{"formula": "initially bare MgO(100), then modified (O replaced by 2 F: 5.7 per nm²)", "case": "recoil ejection of Mg from the surface, kick along the outward normal to the Mg atom, which has 3 Mg-O and 2 Mg-F bonds to the surface and lies 2.27 Å below the highest atom, 1.41 nm² cell at 0 K", "xc": "r2SCAN molecular dynamics", "remark": "not checked against measurements", "outward kinetic energy left to the Mg once it has escaped (estimated after a recoil of 13.92 eV) [eV]": 0.52, "outward kinetic energy left to the Mg once it has escaped (estimated after a recoil of 16.56 eV) [eV]": 3.56}